Q: What does mTASK give for a sheet of WMoS3Se (Pmc21) (3 layers) (remark: doubtful)?
A: The electron affinity (EA) is 4.73 eV.

Q: What does HSE06 give for the (010) facet of CdRbGeAs₂ (No. 2) (d_slab = 15.6 Å)?
A: The electron affinity (EA) is 2.51 eV.

Task: estimate the HSE06 result for the (110) facet of SrAuBi intermetallic (No. 216) (d_slab = 5.0 Å).
Answer: electron affinity (EA) 2.56 eV

Task: estimate the HSE12 result for the (001) surface of BaZnCl4 (Pbcn) (3.4 Å film).
Answer: electron affinity (EA) 2.26 eV

Q: What does PBEsol give for the (010) facet of YHOS (No. 11) (d_slab = 5.8 Å)?
A: The electron affinity (EA) is 2.27 eV.

Task: estimate the PBEsol+U result for the (010) surface of In2MnNiO6 (P21/c) (5.3 Å film).
Answer: electron affinity (EA) 5.19 eV

Task: estimate the LAK result for the (111) facet of Cs₂PoI₆ (No. 225) (d_slab = 13.5 Å).
Answer: electron affinity (EA) 3.88 eV

Q: What does rev-vdW-DF2 give for a sheet of ZrSnS4 (Pmn21) (2 layers)?
A: The electron affinity (EA) is 6.48 eV.

Task: estimate the AM05 result for the (110) facet of ordered Hg₀.₅Zn₀.₅S₀.₅Se₀.₅ (No. 17) (d_slab = 16.3 Å).
Answer: electron affinity (EA) 4.40 eV

Q: What does HISS give for a two-dimensional (2D) nanosheet of ordered Hf₀.₈Zr₀.₂Se₂ (No. 12) (N = 2 layers)?
A: The electron affinity (EA) is 4.92 eV.

Task: estimate the r2SCAN result for the (100) facet of Sc₂S₂Se (No. 71) (d_slab = 11.1 Å).
Answer: electron affinity (EA) 3.90 eV

Q: What does HSE06+D3(BJ) give for a two-dimensional (2D) nanosheet of RhPoAt (No. 12) (1 layer thick)?
A: The electron affinity (EA) is 3.72 eV.

Task: estimate the HLE17 result for the (100) facet of Zn₂AgBO₄ (No. 121) (d_slab = 7.1 Å).
Answer: electron affinity (EA) 6.29 eV

Task: estimate the r2SCAN result for the (100) facet of PoGa₂Se₄ (No. 87) (d_slab = 7.5 Å).
Answer: electron affinity (EA) 4.19 eV

Q: What does r2SCAN+D4 give for a two-dimensional (2D) nanosheet of SiAs (silicon arsenide)?
A: The electron affinity (EA) is 3.67 eV.

Q: What does LDA give for a two-dimensional (2D) nanosheet of Sb₂Te₃ (antimony telluride)?
A: The electron affinity (EA) is 4.45 eV.

Task: estimate the PBEsol result for the (112̄0) facet of BeHgZn₂S₄ (beryllium mercury zinc sulfide) (No. 160) (d_slab = 7.5 Å).
Answer: electron affinity (EA) 4.07 eV

Q: What does r2SCAN give for the (112̄0) facet of CsLiZrF₆ (cesium lithium zirconium fluoride) (No. 149) (d_slab = 5.5 Å)?
A: The electron affinity (EA) is 1.83 eV.

Task: estimate the vdW-DF2 result for the (112̄0) facet of ordered Mg₀.₅Cd₀.₅S₀.₇₅Te₀.₂₅ (No. 156) (d_slab = 4.2 Å).
Answer: electron affinity (EA) 3.87 eV

Q: What does HSE12 give for a two-dimensional (2D) nanosheet of ordered W₀.₂Mo₀.₈S₂ (No. 8) (1 layer thick)?
A: The electron affinity (EA) is 4.13 eV.

Task: estimate the HISS result for the (110) facet of CdPb₂SeTe₂ (No. 12) (d_slab = 4.2 Å).
Answer: electron affinity (EA) 3.15 eV

Q: What does HSE06 give for the (110) facet of K₃BAs₂ (No. 15) (d_slab = 6.3 Å)?
A: The electron affinity (EA) is 1.56 eV.

Q: What does MS0 give for a two-dimensional (2D) nanosheet of HfMo₂O₈ (hafnium molybdate) (No. 164) (N = 2 layers)?
A: The electron affinity (EA) is 5.43 eV.

Task: estimate the r2SCAN result for the (100) facet of CdCs₂AsH (No. 11) (d_slab = 14.5 Å).
Answer: electron affinity (EA) 0.57 eV